Relaxed structures from a DFT study of the gas-phase ligand exchange SnCl2 + BBr3 → SnBrCl + BBr2Cl

They can include metastable forms and fragments. Learned potentials proposed many of the starting structures.

The products' complex (1 B, 3 Br, 2 Cl and 1 Sn atoms, singlet), relaxed in ωB97X-D3(BJ):
7
pbc="F F F"
Sn -1.881 -0.772 0.421
Cl -1.749 -3.031 -0.222
Cl -0.152 2.269 0.652
Br 2.61 1.232 -0.542
B 0.774 0.885 -0.023
Br -0.299 0.105 -1.639
Br 0.697 -0.688 1.353

An intermediate (1 B, 3 Br, 2 Cl and 1 Sn atoms, singlet), relaxed in ωB97X-D3(BJ):
7
pbc="F F F"
Sn 1.004 1.455 1.046
Cl 0.808 0.759 3.283
Cl 1.097 -1.054 0.155
Br -1.376 -2.021 -1.583
B -0.353 -0.503 -0.944
Br 0.338 0.719 -2.33
Br -1.517 0.645 0.374
